copper (Cu) (space group Fm-3m), He_i diffusion, at the highest-energy saddle point for 3D diffusion, He coordinated by 3 Cu
functional: r2SCAN
remark: rough, from a coarse k-mesh
relaxation volume: 11.5 Å³

cubic BAs (space group F-43m), interstitial H next to interstitial H, charge 0, C3v symmetry, local vibrational mode: the 3rd highest of 6, a bend or wag of H across its bond to B, 2-fold degenerate
functional: RPBE at r²SCAN's lattice
remark: the cell may be too small
harmonic wavenumber (64-site cell, one k-point): 1074 cm-1

amorphous InGaZnO4 of low density (4.75 g/cm³), O atom (bonded to 1 In, 1 Ga and 2 Zn; to 1 In, 1 Ga and 1 Zn without the defect; 3.55 Å from the defect) at interstitial H (charge -1; as H on metal; nearest metals In at 1.8 Å, Ga at 2.8 Å, In at 3.1 Å, In at 3.1 Å and Zn at 3.2 Å)
functional: r2SCAN
remark: such values missed their lab check; a learned potential made the glass; usually not the lowest form at this charge; the sign means little, as η is near 1
quadrupole coupling C_Q of ¹⁷O: 3.12 MHz
field-gradient asymmetry η: 0.95

amorphous In-Ga-Zn oxide (In:Ga:Zn = 10:1:1), In atom (with a share of the trapped electrons; neighbours O at 2.07, 2.08 and 2.20 Å; nearest metal Zn at 3.06 Å; 2.7 Å from the defect) at interstitial H (charge -1; as a hydroxyl; nearest metals In at 2.6 Å, In at 2.6 Å, In at 2.6 Å, In at 2.7 Å and In at 3.4 Å)
functional: LAK ΔSCF on r²SCAN geometries
remark: not checked against measurements; a learned potential made the glass; it may ionize in a larger cell; metals trap two of the electrons, and in HSE06 such forms are almost never as stable as charge +1; without the cell's charged background, about 0.2 eV higher per unit of positive charge
core-level In 3d binding-energy shift (relative to its element's mean in the defect-free film): -0.83 eV

a-InGaZnO (In:Ga:Zn = 4:1:1), In atom (bonded to 6 O at 2.08 to 2.44 Å), pristine, quenched model 4
functional: r2SCAN
remark: such values missed their lab check, which had only other elements; a learned potential made the glass; the sign means little, as η is near 1
quadrupole coupling C_Q of ¹¹⁵In: 188 MHz
field-gradient asymmetry η: 0.96

gaseous Ge(OEt)2, name: diethoxogermanium
functional: PBE0-D3(BJ)//ωB97X-D3(BJ)
remark: not checked against measurements
vertical ionization energy: 9.31 eV
adiabatic ionization energy (the cation is rearranged): 8.43 eV
adiabatic electron affinity: 0.33 eV
anion vertical detachment energy: 0.86 eV

gaseous MoF2(NH2), name: amidodifluoromolybdenum
functional: CCSD(T)//ωB97X-D3(BJ)
remark: not checked against measurements; a ground state's spin is unsure
adiabatic electron affinity: 0.83 eV
anion vertical detachment energy: 0.85 eV

silicon-I, substitutional Cu (Cu_Si), total magnetic moment 1 μB for q = 0 and 0 μB for q = -1
functional: HISS
remark: the spin is unsure; a lower electronic state was found; a real capture probably passes through an excited state; from an extrapolated curve; such barriers missed their lab check, and real ones can be far lower
classical capture barrier from the configuration-coordinate curves (electron capture at charge 0): 0.03 eV

NH3-mediated Si–O bond scission in the SiO2 model cluster Si(OH)2F-OSiH3 in water, 3 extra explicit H2O, [etchant] = 1 M, associative pathway
functional: r²SCAN-D4/SMD//B3LYP-D4
remark: this method missed its lab check
Gibbs energy of the reactant complex relative to the separated reactants (25 °C): 1.4 kJ/mol
Gibbs energy of the first transition state relative to the separated reactants (Si-N forms, 25 °C): 37.8 kJ/mol
Gibbs energy of the first intermediate relative to the separated reactants (adduct, 25 °C): 13.7 kJ/mol
Gibbs energy of the second transition state relative to the separated reactants (Si-O forms, 25 °C): 58.5 kJ/mol
Gibbs energy of the second intermediate relative to the separated reactants (adduct, 25 °C): 55.2 kJ/mol
Gibbs energy of the third transition state relative to the separated reactants (3 H transfers, 25 °C): 78.4 kJ/mol

polar Pca2₁ ZrO2 containing Lu on 6.25% of cation sites together with compensating O-site vacancies on 1.56% of O sites, (001) film, in-plane biaxial strain +2%, a single quasi-random Zr30Lu2O63 configuration
functional: LDA
remark: not checked against measurements
mean static permittivity (at fixed strain): 26.3
static permittivity normal to the film (at fixed strain): 27.3
mean optical permittivity: 5.41
static permittivity along the long axis a (at fixed strain): 22.4
static permittivity along b (at fixed strain): 29.2
static permittivity along the polar axis c (at fixed strain): 27.3

gaseous CF2CFCHCH
functional: ωB97M-V//ωB97X-D3(BJ)
remark: not checked against measurements
adiabatic electron affinity: 1.50 eV

m-Hf0.5Zr0.5O2 (P21/c), in-plane lattice fixed to the polar phase's (101) plane at +2% biaxial strain, most stable orientation of this phase, one Hf16Zr16O64 special quasirandom structure
functional: LDA
remark: not checked against measurements
mean static permittivity (at fixed strain): 18.8
static permittivity normal to the film (at fixed strain, with its long axis at about 45° to the film's normal, its twofold axis in the film's plane and the normal within its obtuse angle): 20.6
mean optical permittivity: 5.30
lowest principal static permittivity (at fixed strain): 16.7
middle principal static permittivity (at fixed strain): 18.5
highest principal static permittivity (at fixed strain): 21.3

a-InGaZnO (In:Ga:Zn = 3:1:2), O atom (bonded to 2 In and 2 Zn at 1.98 to 2.27 Å), pristine, quenched model 1
functional: LAK on r²SCAN geometries
remark: such values missed their lab check; a learned potential made the glass
quadrupole coupling C_Q of ¹⁷O: 2.80 MHz

Ru(0001) surface with a 1/4 ML p(2×2) oxygen adlayer in hcp hollow sites, surface Ru atom (bonded to O and 9 Ru, and to Br of the adsorbate; 1.1 Å below the adsorbate-free surface's top heavy atom; one of 3 alike) beside reacted HBr (split into Br (on Ru) and H (on Ru)), adsorbate coverage of 0.99 per nm²
functional: r²SCAN on r²SCAN+rVV10 geometries
remark: other products may be lower
Bader charge of Ru (ground state): 0.30 e
Bader charge of Ru (with the core hole, counting its charge): -0.02 e

CH3 adsorbed on TiN(111) with a full monolayer of NH at the next N lattice sites, coverage 1.08 per nm², reacted: CH4 (with H from the surface, unbound)
functional: rev-vdW-DF2
remark: not checked against measurements; an idealized termination; other products may be lower
reactive adsorption energy from the gas (negative if exothermic): -2.02 eV

Si-O bond-breaking step in wet etching of low-k OSG (modeled by the Si(CH3)2(OH)-OSi(OH)3 cluster) by aqueous F⁻, direct reaction in 1 M etchant without forming an adduct, 3 extra explicit solvent waters
functional: ωB97M-V/SMD//B3LYP-D4
remark: this method missed its lab check; a lower path may exist
Gibbs energy barrier at 25 °C (largest rise from the reactants or any minimum reached first): 99.4 kJ/mol
log10 of the Eyring rate per bond in s⁻¹ (25 °C, 1 mol/L of etchant): -4.6
log10 of the second-order Eyring rate constant per bond in L mol⁻¹ s⁻¹ (25 °C, dilute limit): -4.6

N on O's site in amorphous In-Ga-Zn oxide (In:Ga:Zn = 2:3:1), at an O site originally bonded to Ga at 1.88 Å, Ga at 2.02 Å, Zn at 2.12 Å, In at 2.22 Å
functional: r2SCAN
remark: a learned potential made the glass; not checked against measurements, and a related check on crystals missed; one site in one model
reaction energy of filling the O vacancy (negative if favourable) (from ½N2, charge 0 when empty and -1 when filled, Fermi level at the conduction band minimum): -0.62 eV
reaction energy of filling the O vacancy (negative if favourable) (from ½N2, charge +2 when empty and -1 when filled, Fermi level at the conduction band minimum): 0.22 eV

hydrogenated amorphous silicon carbide (SiC:H) with 42% H (modelled as Si40C44H60), reaction Si-CH3 + NH3 → Si-NH2 + CH4 of one molecule with one Si-CH3 bond, at one 1.86 Å bond picked for a low product, with the attacked Si bonded to 4 C, and the leaving C to 3 H and 1 Si at angles of 107°, 113° and 114° to the bond
functional: r²SCAN on r²SCAN+rVV10 geometries
remark: barely checked against measurements; the glass is a bond-switching model; probably about 0.2 eV too low, to judge by coupled cluster on molecules
transition-state energy (relative to the free gas and the empty glass): 3.21 eV
activation barrier (from the molecule's lowest state beside the bond): 2.57 eV

gallium interstitial in amorphous TaN, largest-void insertion with ionic relaxation, mean of the per-site values
functional: r2SCAN
remark: this method missed its lab check; a learned potential made the glass; the glass settled further at some sites; single hops understate the barrier to diffusion
barrier of the easiest single hop: 1.71 eV
solution energy at the easiest hop's saddle (against bulk Ga): 3.00 eV

B-tantalum pentoxide, Fe interstitial (Fe_i)
functional: HSE06
distance from the Fe atom to its nearest neighbour, O (charge +6): 1.79 Å
distance from the Fe atom to its nearest neighbour, O (charge +3): 1.91 Å
distance from the Fe atom to its nearest neighbour, O (charge +2): 1.95 Å
distance from the Fe atom to its nearest neighbour, O (charge +1): 1.99 Å
distance from the Fe atom to its nearest neighbour, O (charge 0): 1.98 Å

AlN(0001), with NH2 on three in four of the top Al atoms and NH3 on the rest, reaction N-H* + Mo(MeCp)(CO)2(NO) → N-Mo(CO)2(NO)* + MeCpH (Mo(MeCp)(CO)2(NO) = dicarbonyl(methylcyclopentadienyl)(nitrosyl)molybdenum), 1.00 nm² cell
functional: optB88-vdW//r²SCAN+rVV10
remark: r2SCAN+rVV10 missed its lab check on barriers; a higher saddle may lie on the way; the polar slab has an unscreened field
activation barrier (from the adsorbed state): 2.90 eV
transition-state energy (relative to the separated reactants): 2.08 eV

a-InGaZnO (In:Ga:Zn = 1:1:2), O atom (bonded to 4 In; 3.84 Å from the defect) at interstitial H (charge +1; as a hydroxyl; nearest metals Ga at 2.4 Å, Zn at 2.6 Å, Zn at 2.8 Å, Ga at 2.8 Å and In at 3.0 Å)
functional: HSE06 on r²SCAN geometries
remark: such values missed their lab check; a learned potential made the glass
quadrupole coupling C_Q of ¹⁷O: 4.59 MHz

bare W(110), tetrakis(dimethylamido)molybdenum adsorbed, 1.13 nm² cell
functional: r²SCAN+rVV10
remark: a lower, reacted state exists; the adsorbed molecule has a nearly broken bond
shortest distance from the molecule's Mo to the surface's W: 2.62 Å
shortest distance from the molecule's N to the surface's W: 2.16 Å
elongation of the molecule's most stretched Mo-N bond on adsorption: 22 %
net Bader charge of the adsorbed molecule: -1.05 e

cyclo[C(CH2)CHCHCHCH] adsorbed on Al/Sc-terminated Al3Sc(111) precovered with 12.1 N per nm², simulation cell of 1.16 nm² in the surface plane
functional: rev-vdW-DF2
remark: the surface itself rearranges; the layer rearranges into a lower form than its reference; the layer has a lower arrangement that the search missed; may include a further rebuilding of the surface
work function change on adsorption: 0.17 eV
highest harmonic wavenumber of the adsorbate: 3128 cm-1

gas-phase DEA pathway of Si(CF3)Cl3 with SiCl3⁻ as the ionic fragment and CF3 as the neutral fragment
functional: B2GP-PLYP-D3(BJ)//ωB97X-D3(BJ)
remark: not checked against measurements
thermochemical threshold energy at 0 K: 0.67 eV

C40 niobium disilicide (space group P6_422)
functional: r²SCAN+rVV10//rev-vdW-DF2
formation energy: -0.56 eV/atom
experimental value: formation enthalpy = -138.1 kJ/mol (hexagonal, 298 K)

polar orthorhombic (Pca21) HfO2, (101) film at -2% biaxial strain, uniform polarization reversal with the polar and spacer layers swapping roles
functional: r²SCAN+rVV10
mean travel of the anions relative to the cations: 0.597 Å
effective charge of an anion over its travel: -1.96 e

β-Ga2O3 (C2/m) containing In_Ga defects at 6.3×10²⁰ cm⁻³ (1.67% of all Ga sites), neutral impurity under periodic boundary conditions, site surrounded by 6 O, cell held at the undoped r2SCAN lattice, without spin-orbit coupling
functional: r2SCAN
remark: not checked against measurements
number of free carriers per dopant in the host's bands: 0.00

h-BN-like GaN with 8.33% La substitution on the cation sublattice, layers constrained to be planar, Ga44La4N48 SQS supercell, one configuration, coherent with wurtzite (0001) at -2% biaxial strain
functional: LDA
remark: not checked against measurements
lattice constant a: 3.158 Å
lattice constant c: 5.753 Å

gaseous ReF2, name: rhenium difluoride
functional: PBE0-D3(BJ)//ωB97X-D3(BJ)
remark: not checked against measurements
vertical ionization energy: 9.93 eV
adiabatic ionization energy: 9.12 eV
vertical electron affinity: 1.70 eV
adiabatic electron affinity: 1.71 eV
anion vertical detachment energy: 1.82 eV

α-cristobalite SiO2(101) with 4.9 single silanols per nm², C atom (in a molecule with no bond to the surface; bonded to 3 H and N; one of 6 alike) of intact adsorbed HfCp(NMe2)3, coverage 0.61 per nm²
functional: PBEsol ΔSCF on r²SCAN+rVV10 geometries
remark: not checked against measurements
core-level C 1s binding-energy shift (relative to C bonded to 3 H and N in gaseous HfCp(NMe2)3): 0.64 eV

[SbF(OH)5]- in aqueous media, singlet with an octahedral ligand arrangement
functional: ωB97M-V/SMD//B3LYP-D4 with no outer waters
Wiberg bond order from Sb to F: 0.43
lowest Wiberg bond order from Sb to hydroxide: 0.57
highest Wiberg bond order from Sb to hydroxide: 0.59